First-principles data

## zero-bias MIM junction of FE Hf₀.₅Zr₀.₅O₂(111) (Pca2_1) with Ru(0001) on both sides, 6 cation planes thick, ordered alloy, hcp Ru strained to fit the film, abrupt single-domain model, polarization counted from cubic fluorite, with 1/2 O added and 1/2 H added for each outermost cation at its top interface, polarized away from the top interface
PBEsol on r2SCAN+rVV10 geometries results
remark: not checked against measurements; includes any change in the interface's reconstruction
energy change from the stoichiometric interface (relative to O2 and H2 at 0 K, uncorrected): -2.64 eV per OH added